Simulation summary

rev-vdW-DF2 predicts that decomposition of adsorbed Mo(CH2CHCH2)(CO) to adsorbed Mo(CH2CHCH2) and adsorbed CO on the Mo(111) surface (remark: the saddle has no imaginary mode on a rigid slab) has a d(Mo–C) at the transition state for the bond being cleaved of 2.51 Å, a Bader charge on the adsorbate in the transition state (net) of -1.27 e and a zero-point energy correction to the forward activation energy of -0.01 eV.